Simulation summary

Compound & Method & Remark & Result \\
\hline
film of BaTiO3 (010) (Amm2) on RbAu (110) (Pm-3m) & r2SCAN+rVV10 & - & work of separation 0.954 J/m²; shortest distance across 2.77 Å; interface dipole 1.07 eV \\
a-BeO/4H-SiC & r2SCAN with hybrid band edges & a learned potential made the glass; this method failed a lab check: barrier for electrons & electron barrier 2.53 eV \\
a-Al2O3/Y3Pd interface & r2SCAN & a learned potential made the glass & work function of the parted electrode 2.95 eV \\
film of GeAsSe (001) (Pnna) on TaON (100) (P21/c) & r2SCAN+rVV10 & - & work of separation 0.297 J/m²; shortest distance across 3.04 Å; interface dipole -0.467 eV \\